Q: What does HSE give for an O atom (bonded to 1 Ga at 1.91 Å, 2 Zn at 2.02 to 2.16 Å and 1 Sn at 2.15 Å; bonded to the added Sn; 1.7 Å into the amorphous InGaZnO4 from the interface) at Sn on Ga's site (charge +1; 3.3 Å into the amorphous InGaZnO4 from the interface) in a stack of amorphous HfO2 on amorphous InGaZnO4 (remark: one small model of the interface; includes a wider rearrangement of the stack)?
A: The ground-state O partial charge from intrinsic atomic orbitals is -1.03 e.

Task: estimate the transition-state theory with Eckart tunneling on ωB97M-V//ωB97X-D3(BJ) result for the gas-phase silylation Co(Me-amd)2 + Si2H6 → Co(Me-amd)(SiH3) + SiH3N(C(CH3)(NCH3))(CH3) (Me-amd: N,N'-dimethylacetamidinate) (remark: not checked against measurements).
Answer: common logarithm of the limiting high-pressure reaction probability per collision at 100 °C -11.3, common logarithm of the limiting high-pressure reaction probability per collision at 200 °C -10.2, common logarithm of the limiting high-pressure reaction probability per collision at 300 °C -9.5 and common logarithm of the limiting high-pressure reaction probability per collision at 400 °C -9.1

Task: estimate the r²SCAN result for a N substitutional on S (NS) in zincblende ZnS (spin magnetic moments of 1 and 0 μB in charge states +2 and +1, respectively) (remark: it has rearranged away from the named sites; one charge would lose its carrier to a band; from an extrapolated curve; such barriers missed their lab check, and real ones can be far lower).
Answer: ΔEb for e⁻ capture (Marcus), initial charge state +2 1.75 eV, classical hole capture barrier at charge +1 from the configuration coordinate diagram 0.47 eV and nonradiative hole capture barrier in the Marcus approximation, charge state +1 before capture 0.40 eV

Q: What does r²SCAN+rVV10 give for a C atom (in C4H10Ga; bonded to 3 H and C; one of 2 alike) of reacted GaEt3 (split into C4H10Ga (on Al and N) and C2H5 (on Al)) on bare AlN(10-10) surface (adsorption density 1.08 nm⁻²) (remark: other products may be lower)?
A: The shortest C–H bond length is 1.09 Å, the maximum C–H bond length is 1.11 Å, the bond length d(C-C) is 1.53 Å and the z coordinate relative to the highest non-hydrogen atom of the slab without adsorbate is 2.4 Å.

Q: What does DD-PBE0 give for a V_O filled by two H in amorphous Ga-Zn-O, Ga:Zn = 1:5 (remark: a learned potential made the glass; not checked against measurements)?
A: The σ over sites of the lowest single-hop ΔE‡ for 2 M–H → M–H + OH at q = 0 is 0.48 eV and the standard deviation across sites of the lowest single-step barrier for H2 formation from two metal-bound H atoms in charge state 0 is 0.33 eV.

Task: estimate the dielectric-dependent range-separated hybrid r²SCAN result for a vacancy of B beside O on N's site in free-standing monolayer h-BN (remark: the conduction band edge is a weakly bound state; such values missed their lab check).
Answer: transition level ε(-1/0) measured down from the CBM 3.44 eV

Task: estimate the r²SCAN-D4//rev-vdW-DF2 result for gaseous YC14H19O in the saturated vapor over solid Y2(OtBu)2(C5H5)4 (molecular solid, space group: P21/c, formula units per primitive cell: 2, packing: hypothetical, from the Er analog) (remark: the same calculation in rev-vdW-DF2 missed its lab check on differences between like compounds; melting and decomposition are ignored; this method overstates metal-organics' vapor pressures, on average over tenfold; a very soft mode may overstate the entropy and pressure).
Answer: mole fraction in the saturated vapor at a total pressure of 1 Torr 0.66

Q: What does binary-encounter-Bethe (BEB) theory on G0W0 levels//ωB97X-D3(BJ) give for gaseous O3 (name: ozone) (remark: not checked against measurements; spin-contaminated)?
A: The electron impact energy at maximum σ_ion is 106 eV.